Calculated properties

| Compound | Space group | Case | Functional | Remark | Result |
|---|---|---|---|---|---|
| ZnCd3Al4As4O4 | P1 | - | r²SCAN | - | formation energy -1.1 eV/atom |
| SrSn2As2 | R-3m | - | GGA-PBEsol | without LO-TO splitting | highest zone-center phonon frequency 188 cm-1 |
| Y3FeZn2 | P4/mmm | - | GGA-PBEsol | - | density of states within about 0.2 eV of the Fermi level 1.128 states/eV per atom; spin polarisation near the Fermi level -35.11 %; shear modulus (Hill average) 29.90 GPa; Young's modulus (Hill average) 77.76 GPa; elastic constant C11 96.37 GPa; elastic constant C12 46.42 GPa |
| MnRhF6 | R-3 | on the lattice of CoRhF6 | r²SCAN | - | density of states within about 0.2 eV of the Fermi level 0.676 states/eV per atom; spin polarisation near the Fermi level 100 %; largest spin moment on one atom 3.587 μB |
| HfPdCuSn | F-43m | - | BLYP | - | bulk modulus 111 GPa |
| ZrPdP | P-62m | - | PBEsol+DMFT | - | largest lasting moment of a d shell in the paramagnet 0.014 μB; largest instantaneous moment of a d shell 0.781 μB; mass enhancement of the quasiparticles 1.007 |
| Zn3Se2Te | P3m1 | - | r²SCAN+SOC | - | theoretical smallest direct gap 0.756 eV |
| In2GaAlN4 | P-42m | -3% biaxial strain in the (001) plane | HSE | - | theoretical smallest direct gap 1.941 eV |
| SrCdAgSn2 | I-4m2 | - | r²SCAN | - | theoretical band gap 0.0 eV |
| TaPt2 | Immm | at 3 GPa | HSE | - | lowest optical phonon at the zone centre (negative if imaginary) 113.1 cm⁻¹ |
| ordered MgS0.5Te0.5 | I-42d | - | r²SCAN | - | lowest optical phonon at the zone centre (negative if imaginary) 72.72 cm⁻¹; mean lattice thermal conductivity at 300 K 8.795 W/(m K); lattice thermal conductivity across the c axis at 300 K 8.899 W/(m K); lattice thermal conductivity along the c axis at 300 K 8.587 W/(m K); mean lattice thermal conductivity at 300 K with a single isotope of each element 9.158 W/(m K) |
| GaAlAs2 | C2/m | - | GGA-PBEsol | - | theoretical smallest direct gap 0.390 eV |